Computed values

At the r2SCAN+rVV10 level, Zr substituting for Hf at the 180° domain wall on (110) in ferroelectric orthorhombic (Pca2_1) HfO$_2$ (reversed-tetragonal wall with registered polar layers, Q = 0, defect located at (0, 0, 0) in the non-polar parent's cell, one defect per 73 Å² of domain wall) shows a minimum Zr bond length at the lowest-energy domain-wall site of 2.05 Å, a Zr Bader charge at the energetically favored wall site of 2.70 e, a shortest Zr bond length in the preferred domain of 2.03 Å and a net atomic charge of Zr from Bader analysis, preferred domain of 2.69 e.